Crystal, Symmetry, System, Theory, Remark, "Ea(Al, ⊥ c, 300 °C) for net transport, non-tracer [eV]", "log10 D of Al (D in cm²/s, net transport, not tracer) at 100 °C, perpendicular to the c axis", "log10 D of Al (D in cm²/s, net transport, not tracer) at 300 °C, perpendicular to the c axis", "log10 D of Al (D in cm²/s, net transport, not tracer) at 400 °C, perpendicular to the c axis"
Al3Hf, I4/mmm, "0.2 at.% excess Hf, D022 structure", RPBE + transition-state theory with r2SCAN vibrations, the same calculation in r2SCAN missed its lab check on diffusion in compounds; a lower path may exist, 2.27, -32.1, -21.5, -18.5